Computed values

WC gives LiPd2In (Fm-3m) a ΔHf of -0.6 eV per atom. MACE-MPA-0 (machine-learned potential) predicts that NiCo2Mo (I4/mmm) has a ΔHf of 0.0 eV per atom. WC gives Fe4NbHf3 (P4/mmm) a ΔHf of -0.3 eV per atom. MACE-MPA-0 (machine-learned potential) gives Pd12V2TiZr (I4/mmm) a ΔHf of -0.5 eV per atom.